Calculated properties

Task: estimate the r2SCAN result for Mg₄ZnIn₅ (P4/mmm).
Answer: states at the Fermi level 0.37 per eV per atom